Compound	Case	Functional	Remark	EB(Hf 4f7/2) (adsorbate-free surface E_vac = 0, calibrated to one experimental line) [eV]
fluorinated monoclinic HfO2(-111), with 18.3 F per nm²	surface Hf atom (bonded to 3 O and 4 F, and to C of the adsorbate; 2.2 Å below the adsorbate-free surface's top heavy atom) beside intact adsorbed AlEt3, coverage 0.76 per nm²	PBEsol ΔSCF on r2SCAN+rVV10 geometries	its lab check passed, but had no case like this; the surface is metastable, as it has a lower form; partly dissociated, with a bond stretched by over 18%; its calibration, in a metal, may not carry over; a bond of the surface opens; less sure, as electrons probably drifted into a level that the hole pulls down; less sure for a transition metal in a compound	23.83